Simulation summary

crystal	symmetry	case	theory	remark	average electron effective mass [m_e]
CrGaF6	#147	-	vdW-DF2	doubtful	5.10
C4H12Si	#62	at 6 GPa	r2SCAN+D3(BJ)	-	0.61
ordered Mg0.5Zn0.5Se	#160	+2.4% biaxial strain in the (10-10) plane, other dimensions held	DFT (LDA)	-	0.12
C5H4N2O2	#11	at 1 GPa	DFT (LDA)	doubtful	3.14
InAl4P4As	Imm2	-	SOGGA11	doubtful	0.34
Ga6P3AsSb2	#156	-	hybrid DFT (HSE06)	-	0.10
C10H15N3O8	#1	-	rev-vdW-DF2	doubtful	4.23
NiAs-type MgTe	P63/mmc	-0.5% uniaxial strain along [1-100]	DFT (LDA)	-	0.26
C18H4F4N4S4	P-1	-	HSE06+D3	doubtful	2.68
RbCdBiBr6	P312	-	DFT (LDA)	doubtful: it relaxed to a cell whose proportions differ from the given one's by over 8%	0.74
NaNCO	#160	+2.4% biaxial strain in the (0001) plane	DFT (PBEsol)	-	0.66
BeMg4Se3Te2	Imm2	-	DFT (PBEsol)	-	0.20